| Compound | Case | Method | Remark | Result |
|---|---|---|---|---|
| hydrogenated amorphous silicon (a-Si:H) containing 10% hydrogen (H12Si108 supercell) | one N2 molecule, at the bottleneck of one cell, 11-membered Si ring, centered 1.28 Å from the nearest atom of the unperturbed glass, shortest contact N–H 2.22 Å | PBE0-D3(BJ) on r2SCAN+rVV10 geometries | not checked against measurements; a learned potential made the glass; for the intact gas, which may also react with the glass; the gas is partly an ion, which semilocal DFT favours | barrier to permeation (highest point of the easiest path through the glass, relative to the free gas) 2.43 eV; barrier to diffusion (highest point of the easiest path through the glass, relative to the lowest site) 2.07 eV |
| amorphous phase of Al2SiO5 | one Ar atom | rev-vdW-DF2 on r2SCAN+rVV10 geometries | not checked against measurements; a learned potential made the glass | barrier to permeation (highest point of the easiest path through the glass, relative to the free gas, median over 5 cells) 3.11 eV |
| OSG (SiCOH) with a Si-CH2-Si to Si-O-Si ratio of 1:3 (Si32C16O48H32 cell) | one Kr atom, at the diffusion bottleneck of one supercell, ring containing 11 Si, 3 C and 8 O, centred 0.95 Å from the nearest atom of the undistorted network, closest approach Kr···H 2.43 Å | r2SCAN on r2SCAN+rVV10 geometries | not checked against measurements; the glass is a bond-switching model | barrier to permeation (highest point of the easiest path through the glass, relative to the free gas) 1.86 eV; barrier to diffusion (highest point of the easiest path through the glass, relative to the lowest site) 1.96 eV |
| Si27C18O45H54 model of organosilicate glass (SiCOH) with a methyl-to-silicon ratio of 2:3 | one Kr atom | PBE0-D3(BJ) on r2SCAN+rVV10 geometries | not checked against measurements; the glass is a bond-switching model; in some cells one of the path's saddles is unconfirmed, so the barrier may be too low | barrier to permeation (highest point of the easiest path through the glass, relative to the free gas, median over 5 cells) 0.27 eV; barrier to diffusion (highest point of the easiest path through the glass, relative to the lowest site, median over 5 cells) 0.52 eV |
| SiO2 (amorphous, low density) | one Kr atom, at one cell's limiting aperture, a ring window of 10 Si and 10 O atoms, centered 2.87 Å from the closest atom of the undeformed glass, nearest contact Kr–O 3.01 Å | rev-vdW-DF2 on r2SCAN+rVV10 geometries | not checked against measurements; the glass is a bond-switching model | barrier to permeation (highest point of the easiest path through the glass, relative to the free gas) 0.09 eV; barrier to diffusion (highest point of the easiest path through the glass, relative to the lowest site) 0.37 eV |
| a-C:H with 36 at.% H (modeled as C96H54) | one CH4 molecule, bottleneck of a single cell, C17 ring, center 1.57 Å from nearest unperturbed host atom, min. contact H–H 1.51 Å | r2SCAN+rVV10 | not checked against measurements; the glass is a bond-switching model; a lower path may be missing | barrier to permeation (highest point of the easiest path through the glass, relative to the free gas) 2.87 eV; barrier to diffusion (highest point of the easiest path through the glass, relative to the lowest site) 2.88 eV; zero-point correction to the barrier to permeation 0.17 eV |
| hydrogenated amorphous SiCN with 21 atomic percent hydrogen (simulated as Si46N32C26H28) | one triplet O2 molecule, at the diffusion bottleneck of one supercell, ring containing 11 Si, 7 C and 4 N, centred 1.83 Å from the nearest atom of the undistorted network, closest approach O···H 1.95 Å | PBE0-D3(BJ) on r2SCAN+rVV10 geometries | not checked against measurements; the glass is a bond-switching model; the search can miss sites where the gas takes an electron or reacts; for the intact gas, which may also react with the glass | barrier to permeation (highest point of the easiest path through the glass, relative to the free gas) 0.42 eV; barrier to diffusion (highest point of the easiest path through the glass, relative to the lowest site) 0.61 eV |
| non-crystalline sp² BN | one HF molecule | PBE0-D3(BJ) on r2SCAN+rVV10 geometries | not checked against measurements; the glass is a bond-switching model; for the intact gas, which may also react with the glass; may be too low, as a cell with no path isn't counted; in some cells the gas reacts beyond the saddle | barrier to permeation (highest point of the easiest path through the glass, relative to the free gas, median over 2 cells) 1.29 eV; barrier to diffusion (highest point of the easiest path through the glass, relative to the lowest site, median over 2 cells) 1.75 eV |